With LAK on r2SCAN geometries, we obtain for an O atom (bonded to 1 In and 2 Ga; 2.98 Å from the defect) at an O vacancy (charge 0; the missing O was bonded to 2 Ga and 1 Zn; nearest metals Ga at 1.4 Å, Ga at 1.6 Å, Zn at 2.2 Å, Ga at 3.3 Å and In at 3.3 Å) in low-density a-InGaZnO4 model with ρ = 5.24 g·cm⁻³ (remark: such values missed their lab check; a learned potential made the glass) a NQCC C_Q for ¹⁷O of 3.50 MHz.

Calculations on an O atom (bonded to 4 Zn; 3.08 Å from the defect) at interstitial H (charge -1; as H on metal; nearest metals Zn at 1.6 Å, Zn at 1.9 Å, In at 2.9 Å, Zn at 3.0 Å and Zn at 3.0 Å) in amorphous In-Zn oxide (In:Zn = 1:3) with HSE06 on r2SCAN geometries (remark: such values missed their lab check; a learned potential made the glass; usually not the lowest form at this charge; the sign means little, as η is near 1) yield a NQCC C_Q for ¹⁷O of -2.35 MHz.

With HSE06 on r2SCAN geometries, we obtain for an O atom (bonded to 4 In; 2.72 Å from the defect) at an O vacancy holding one H (charge -1; as H on metal; the missing O was bonded to 3 In and 1 Zn; nearest metals Zn at 1.6 Å, In at 2.1 Å, In at 2.2 Å, In at 3.6 Å and In at 3.7 Å) in amorphous indium gallium zinc oxide with an atomic ratio of In:Ga:Zn = 4:1:1 (remark: such values missed their lab check; a learned potential made the glass; it may ionize in a larger cell; metals trap two of the electrons, and in HSE06 such forms are almost never as stable as charge +1; includes a lasting rearrangement of the glass) a NQCC C_Q for ¹⁷O of 1.86 MHz.

With r2SCAN, we obtain for an O atom (bonded to 1 In, 1 Ga and 1 Zn at 1.85 to 2.08 Å) (the lower in coupling of 2 such) in amorphous indium gallium zinc oxide with an atomic ratio of In:Ga:Zn = 3:1:2 (pristine structure from quench run 6) (remark: such values missed their lab check; a learned potential made the glass) a NQCC C_Q for ¹⁷O of 3.97 MHz and an EFG asymmetry parameter η of 0.62.